Computed values

With r²SCAN+rVV10, we obtain for orthorhombic SrCaCdAsP (Cmc2_1) an average electron effective mass of 0.38 mₑ.
With r²SCAN+rVV10, we obtain for C7H15BF3N3O3S (P-1) an average electron effective mass of 12.00 mₑ.
Calculations on CuCoMnO4 (P4122) with r²SCAN+U yield an average electron effective mass of 1.10 mₑ.
Calculations on monoclinic Na2SbBr5 (C2) with r²SCAN+rVV10 yield an average electron effective mass of 0.34 mₑ.
Calculations on Rb3ScCr2Se6 (C2/m) with r²SCAN+rVV10 yield an average electron effective mass of 1.80 mₑ.
Calculations on monoclinic calcium aluminum nitride (Ca3Al2N4) (C2/m) with r²SCAN yield an average electron effective mass of 0.40 mₑ.
With r²SCAN+rVV10, we obtain for orthorhombic sodium tin chloride (NaSn2Cl5) (Pnnm) an average electron effective mass of 1.30 mₑ.
With r²SCAN, we obtain for K2YNb5O15 (P4/mbm) an average electron effective mass of 1.10 mₑ.
With r²SCAN, we obtain for orthorhombic Sn(PO4)F (Pnma) an average electron effective mass of 0.48 mₑ.
With r²SCAN, we obtain for orthorhombic sodium copper cadmium fluoride (NaCuCd2F8) (Cmmm) an average electron effective mass of 8.30 mₑ.
With r²SCAN+U, we obtain for orthorhombic cadmium indium chromium oxide (CdInCrO4) (Imma) an average electron effective mass of 0.32 mₑ.
With r²SCAN, we obtain for CsUNbO6 (P21/c) an average electron effective mass of 32.00 mₑ.
With r²SCAN, we obtain for triclinic rubidium bismuth oxide (Rb2Bi2O5) (P1) an average electron effective mass of 1.90 mₑ.
Calculations on monoclinic strontium copper hafnium sulfide (Sr2Cu2HfS5) (C2/m) with r²SCAN yield an average electron effective mass of 0.52 mₑ.
Calculations on tetragonal rubidium nickel fluoride (Rb4Ni3F10) (I4/mmm) with r²SCAN+U yield an average electron effective mass of 4.30 mₑ.
With r²SCAN+rVV10, we obtain for triclinic C18H15NO4 (P-1) an average electron effective mass of 2.50 mₑ.
Calculations on Ag2Zn2TeO6 (C2/m) with r²SCAN yield an average electron effective mass of 0.46 mₑ.
Calculations on tetragonal actinium nickel aluminum oxide (Ac4NiAl3O12) (I4/mmm) with r²SCAN+U yield an average electron effective mass of 6.30 mₑ.
Calculations on monoclinic HfSe2S (P2_1/m) with r²SCAN+rVV10 yield an average electron effective mass of 0.31 mₑ.
Calculations on Sc2(TeO3)3 (Pnma) with r²SCAN yield an average electron effective mass of 2.20 mₑ.
With r²SCAN+rVV10, we obtain for monoclinic C4O2SCl4 (C2/c) an average electron effective mass of 5.40 mₑ.
With r²SCAN, we obtain for orthorhombic thallium barium oxide (Tl2Ba2O5) (Pnma) an average electron effective mass of 1.10 mₑ.
Calculations on monoclinic magnesium cadmium oxide (Mg5CdO6) (C2/m) with r²SCAN yield an average electron effective mass of 0.35 mₑ.
With r²SCAN, we obtain for trigonal ordered LiBa0.5Sr0.5As0.5P0.5 (P3m1) an average electron effective mass of 0.56 mₑ.
With r²SCAN+U, we obtain for Na2Mn(SeO4)2·2H2O (P21/c) an average electron effective mass of 0.55 mₑ.
With r²SCAN+rVV10, we obtain for monoclinic bismuth zinc oxide (Bi2ZnO4) (C2/m) an average electron effective mass of 0.52 mₑ.
With r²SCAN+rVV10, we obtain for C13H14BrNO (P-1) an average electron effective mass of 6.20 mₑ.
Calculations on orthorhombic zinc hydroxide (P2_12_12_1) with r²SCAN yield an average electron effective mass of 0.44 mₑ.
With r²SCAN, we obtain for triclinic potassium mercury actinium fluoride (K2HgAcF8) (P-1) an average electron effective mass of 26.00 mₑ.
Calculations on orthorhombic barium neodymium titanium oxide (BaNd2Ti3O10) (Cmcm) with r²SCAN yield an average electron effective mass of 0.71 mₑ.
Calculations on Cu2O(SeO3)2 (Pba2) with r²SCAN+rVV10 yield an average electron effective mass of 1.50 mₑ.
With r²SCAN+rVV10, we obtain for tetragonal strontium europium chloride (Sr3EuCl8) (I4/mmm) an average electron effective mass of 0.79 mₑ.